Calculated properties

When BaAl(BO3)F2 (P-62c) (T/K = 300) is calculated with r2SCAN meta-GGA, the phonon thermal conductivity in the a direction inside one 100 nm grain is 2.7 W/m·K, the phonon thermal conductivity in the b direction inside one 100 nm grain is 2.7 W/m·K and the c-axis lattice thermal conductivity of a single 100 nm grain is 2.1 W/m·K. We ran r2SCAN+rVV10 on HgCd2Se3 (Cc) (at 300 K) and found that its phonon thermal conductivity in the a direction inside one 100 nm grain is 0.58 W/m·K, its phonon thermal conductivity in the b direction inside one 100 nm grain is 0.51 W/m·K and its c-axis lattice thermal conductivity of a single 100 nm grain is 0.61 W/m·K. We ran r2SCAN+rVV10 on KCdSb (P4/nmm) (T/K = 300) and found that its phonon thermal conductivity in the a direction inside one 100 nm grain is 1.6 W/m·K, its phonon thermal conductivity in the b direction inside one 100 nm grain is 1.6 W/m·K and its c-axis lattice thermal conductivity of a single 100 nm grain is 0.66 W/m·K. When Ta2VO6 (C2/m) (at 300 K) is calculated with r2SCAN+U, the phonon thermal conductivity in the a direction inside one 100 nm grain is 3.1 W/m·K, the phonon thermal conductivity in the b direction inside one 100 nm grain is 5.4 W/m·K and the c-axis lattice thermal conductivity of a single 100 nm grain is 2.5 W/m·K. We ran r2SCAN meta-GGA on Zr2FePtSb2 (I-42d) (T/K = 300) and found that its phonon thermal conductivity in the a direction inside one 100 nm grain is 5.8 W/m·K, its phonon thermal conductivity in the b direction inside one 100 nm grain is 5.8 W/m·K and its c-axis lattice thermal conductivity of a single 100 nm grain is 5.6 W/m·K. When MgMn2F6 (R-3) (T/K = 300) is calculated with r2SCAN+U, the phonon thermal conductivity in the a direction inside one 100 nm grain is 1.9 W/m·K, the phonon thermal conductivity in the b direction inside one 100 nm grain is 1.9 W/m·K and the c-axis lattice thermal conductivity of a single 100 nm grain is 3.4 W/m·K. When MgP2 (P43212) (T/K = 600) is calculated with r2SCAN meta-GGA, the phonon thermal conductivity in the a direction inside one 100 nm grain is 3.4 W/m·K, the phonon thermal conductivity in the b direction inside one 100 nm grain is 3.4 W/m·K and the c-axis lattice thermal conductivity of a single 100 nm grain is 2.1 W/m·K. When Ba4PtO6 (R-3c) (T/K = 600) is calculated with r2SCAN meta-GGA, the phonon thermal conductivity in the a direction inside one 100 nm grain is 1.3 W/m·K, the phonon thermal conductivity in the b direction inside one 100 nm grain is 1.3 W/m·K and the c-axis lattice thermal conductivity of a single 100 nm grain is 1.5 W/m·K.